Simulation summary

Sr-hardystonite (strontium zinc silicate) was studied in r²SCAN, where its magnetic moment per atom equals 0.0 μB per atom.